Crystal & Symmetry & Functional & Result \\
\hline
Zr2Mn2BeSn & Cmcm & r2SCAN meta-GGA & calculated band gap 0.00 eV \\
F6 Na2 Pu1 & P321 & r2SCAN meta-GGA & formation energy -3.53 eV/atom \\